1. PtSi in P63/mmc: r²SCAN (remark: metallic, and in good metals electrons carry most of the heat) bulk over shear modulus 3.13, longitudinal sound speed 4.91 km/s, transverse sound speed 2.32 km/s, mean sound speed 2.61 km/s, Debye temperature 310 K, minimum lattice thermal conductivity 0.84 W/(m K)
2. HgInAsSe in R3m, No. 160: r2SCAN+rVV10 bulk over shear modulus 2.72, longitudinal sound speed 3.50 km/s, transverse sound speed 1.74 km/s, mean sound speed 1.95 km/s, Debye temperature 190 K, minimum lattice thermal conductivity 0.42 W/(m K)
3. TaNb6Mo in Cmmm, No. 65: r²SCAN (remark: metallic, and in good metals electrons carry most of the heat) bulk over shear modulus 5.74, longitudinal sound speed 4.87 km/s, transverse sound speed 1.83 km/s, mean sound speed 2.08 km/s, Debye temperature 237 K, minimum lattice thermal conductivity 0.70 W/(m K)
4. HfFe4Si2 in Pnnm, No. 58: r²SCAN (remark: metallic, and in good metals electrons carry most of the heat) bulk over shear modulus 1.99, longitudinal sound speed 5.74 km/s, transverse sound speed 3.15 km/s, mean sound speed 3.51 km/s, Debye temperature 444 K, minimum lattice thermal conductivity 1.2 W/(m K)
5. SeO2 in P4_2/mbc, No. 135: r2SCAN+rVV10 bulk over shear modulus 2.15, longitudinal sound speed 3.46 km/s, transverse sound speed 1.86 km/s, mean sound speed 2.07 km/s, Debye temperature 253 K, minimum lattice thermal conductivity 0.67 W/(m K)
6. CoPt4 in I4/m, No. 87: r²SCAN (remark: metallic, and in good metals electrons carry most of the heat) bulk over shear modulus 2.67, longitudinal sound speed 4.37 km/s, transverse sound speed 2.18 km/s, mean sound speed 2.45 km/s, Debye temperature 298 K, minimum lattice thermal conductivity 0.81 W/(m K)
7. La2Bi4O9 in C2, No. 5: r²SCAN bulk over shear modulus 2.59, longitudinal sound speed 3.80 km/s, transverse sound speed 1.92 km/s, mean sound speed 2.15 km/s, Debye temperature 250 K, minimum lattice thermal conductivity 0.65 W/(m K)
8. Ti2Nb2Co in I4/mmm: r²SCAN (remark: metallic, and in good metals electrons carry most of the heat) bulk over shear modulus 2.85, longitudinal sound speed 5.55 km/s, transverse sound speed 2.71 km/s, mean sound speed 3.05 km/s, Debye temperature 361 K, minimum lattice thermal conductivity 0.97 W/(m K)
9. Y2SeF4 in R-3m, No. 166: r²SCAN bulk over shear modulus 2.34, longitudinal sound speed 5.75 km/s, transverse sound speed 3.00 km/s, mean sound speed 3.36 km/s, Debye temperature 412 K, minimum lattice thermal conductivity 1.1 W/(m K)
10. LiMnF4 in P21/c: r2SCAN+U bulk over shear modulus 1.92, longitudinal sound speed 5.55 km/s, transverse sound speed 3.07 km/s, mean sound speed 3.43 km/s, Debye temperature 460 K, minimum lattice thermal conductivity 1.3 W/(m K)
11. Na3NpO4(OH)2·2H2O in P21/c: r²SCAN bulk over shear modulus 2.15, longitudinal sound speed 3.90 km/s, transverse sound speed 2.09 km/s, mean sound speed 2.34 km/s, Debye temperature 318 K, minimum lattice thermal conductivity 0.94 W/(m K)
12. CrPd3Au2 in Cmmm, No. 65: r²SCAN bulk over shear modulus 3.43, longitudinal sound speed 4.09 km/s, transverse sound speed 1.87 km/s, mean sound speed 2.11 km/s, Debye temperature 251 K, minimum lattice thermal conductivity 0.69 W/(m K)
13. SmRh2Ge2 in I4/mmm, No. 139: r²SCAN (remark: metallic, and in good metals electrons carry most of the heat) bulk over shear modulus 1.92, longitudinal sound speed 5.04 km/s, transverse sound speed 2.80 km/s, mean sound speed 3.12 km/s, Debye temperature 356 K, minimum lattice thermal conductivity 0.87 W/(m K)
14. Sr2BiTaO6 in C2/m, No. 12: r²SCAN bulk over shear modulus 2.60, longitudinal sound speed 5.32 km/s, transverse sound speed 2.68 km/s, mean sound speed 3.01 km/s, Debye temperature 365 K, minimum lattice thermal conductivity 0.99 W/(m K)
15. C10H6Br4Cl2CoN2 in P-4b2, No. 117: r2SCAN+rVV10 bulk over shear modulus 1.72, longitudinal sound speed 3.41 km/s, transverse sound speed 1.95 km/s, mean sound speed 2.17 km/s, Debye temperature 269 K, minimum lattice thermal conductivity 0.71 W/(m K)
16. K2Dy4Cu4S9 in C2/m, No. 12: r²SCAN bulk over shear modulus 1.69, longitudinal sound speed 4.57 km/s, transverse sound speed 2.63 km/s, mean sound speed 2.92 km/s, Debye temperature 314 K, minimum lattice thermal conductivity 0.72 W/(m K)
17. Sr4BiSbO in Cmcm: r2SCAN+rVV10 bulk over shear modulus 1.47, longitudinal sound speed 3.95 km/s, transverse sound speed 2.36 km/s, mean sound speed 2.61 km/s, Debye temperature 249 K, minimum lattice thermal conductivity 0.49 W/(m K)
18. Cu3RhF9 in Cc, No. 9: r²SCAN bulk over shear modulus 2.37, longitudinal sound speed 3.62 km/s, transverse sound speed 1.88 km/s, mean sound speed 2.10 km/s, Debye temperature 269 K, minimum lattice thermal conductivity 0.76 W/(m K)
19. C18H33N3O5 in P1, No. 1: r2SCAN+rVV10 bulk over shear modulus 2.18, longitudinal sound speed 3.84 km/s, transverse sound speed 2.05 km/s, mean sound speed 2.29 km/s, Debye temperature 335 K, minimum lattice thermal conductivity 1.1 W/(m K)
20. NaAuI6 in P-1, No. 2: r2SCAN+rVV10 bulk over shear modulus 2.07, longitudinal sound speed 1.75 km/s, transverse sound speed 0.95 km/s, mean sound speed 1.06 km/s, Debye temperature 92 K, minimum lattice thermal conductivity 0.17 W/(m K)
21. Nb4ZnGa in P4/mcc, No. 124: r²SCAN (remark: metallic, and in good metals electrons carry most of the heat) bulk over shear modulus 1.65, longitudinal sound speed 6.18 km/s, transverse sound speed 3.57 km/s, mean sound speed 3.97 km/s, Debye temperature 460 K, minimum lattice thermal conductivity 1.1 W/(m K)
22. HfFe2Si2 in Pbcm: r²SCAN (remark: metallic, and in good metals electrons carry most of the heat) bulk over shear modulus 1.65, longitudinal sound speed 5.95 km/s, transverse sound speed 3.45 km/s, mean sound speed 3.82 km/s, Debye temperature 482 K, minimum lattice thermal conductivity 1.3 W/(m K)
23. Hf4In2CP in P-3m1, No. 164: r²SCAN (remark: metallic, and in good metals electrons carry most of the heat) bulk over shear modulus 1.56, longitudinal sound speed 4.65 km/s, transverse sound speed 2.73 km/s, mean sound speed 3.03 km/s, Debye temperature 337 K, minimum lattice thermal conductivity 0.79 W/(m K)
24. AgHg2AlTe4 in I-42m, No. 121: r2SCAN+rVV10 bulk over shear modulus 3.11, longitudinal sound speed 3.14 km/s, transverse sound speed 1.49 km/s, mean sound speed 1.68 km/s, Debye temperature 156 K, minimum lattice thermal conductivity 0.33 W/(m K)
25. Ca7Bi3N2 in I4/mmm, No. 139: r2SCAN+rVV10 (remark: metallic, and in good metals electrons carry most of the heat) bulk over shear modulus 1.67, longitudinal sound speed 4.29 km/s, transverse sound speed 2.48 km/s, mean sound speed 2.75 km/s, Debye temperature 279 K, minimum lattice thermal conductivity 0.60 W/(m K)
26. Re2P in Pnma, No. 62: r²SCAN (remark: metallic, and in good metals electrons carry most of the heat) bulk over shear modulus 1.60, longitudinal sound speed 5.95 km/s, transverse sound speed 3.48 km/s, mean sound speed 3.85 km/s, Debye temperature 480 K, minimum lattice thermal conductivity 1.3 W/(m K)
27. Ca2Ni2In in Immm, No. 71: r²SCAN (remark: metallic, and in good metals electrons carry most of the heat) bulk over shear modulus 2.33, longitudinal sound speed 4.45 km/s, transverse sound speed 2.32 km/s, mean sound speed 2.60 km/s, Debye temperature 281 K, minimum lattice thermal conductivity 0.67 W/(m K)
28. La3Ir7Ga2 in R-3m, No. 166: r²SCAN (remark: metallic, and in good metals electrons carry most of the heat) bulk over shear modulus 2.52, longitudinal sound speed 4.45 km/s, transverse sound speed 2.27 km/s, mean sound speed 2.54 km/s, Debye temperature 287 K, minimum lattice thermal conductivity 0.72 W/(m K)
29. Y6Pt2C in P2_1/c, No. 14: r²SCAN (remark: metallic, and in good metals electrons carry most of the heat) bulk over shear modulus 2.73, longitudinal sound speed 3.76 km/s, transverse sound speed 1.86 km/s, mean sound speed 2.09 km/s, Debye temperature 214 K, minimum lattice thermal conductivity 0.49 W/(m K)
30. CaCu2Ga5 in Immm: r²SCAN (remark: metallic, and in good metals electrons carry most of the heat) bulk over shear modulus 1.84, longitudinal sound speed 4.62 km/s, transverse sound speed 2.59 km/s, mean sound speed 2.89 km/s, Debye temperature 334 K, minimum lattice thermal conductivity 0.82 W/(m K)
31. ScMgZn4 in F-43m, No. 216: r²SCAN (remark: metallic, and in good metals electrons carry most of the heat) bulk over shear modulus 1.75, longitudinal sound speed 5.11 km/s, transverse sound speed 2.91 km/s, mean sound speed 3.23 km/s, Debye temperature 379 K, minimum lattice thermal conductivity 0.94 W/(m K)
32. TiMn4Al in F-43m, No. 216: r²SCAN (remark: metallic, and in good metals electrons carry most of the heat) bulk over shear modulus 1.17, longitudinal sound speed 5.82 km/s, transverse sound speed 3.67 km/s, mean sound speed 4.04 km/s, Debye temperature 508 K, minimum lattice thermal conductivity 1.3 W/(m K)